Compound & Symmetry & Functional & Remark & Formation energy [eV per atom] \\
\hline
orthorhombic barium indate & - & MACE-MPA-0 (machine-learned potential) & - & -2.19 \\
Al2 As1 In3 Sb4 & C2 & r²SCAN+D3(BJ) & doubtful: it includes the strain energy of another functional's geometry & -0.27 \\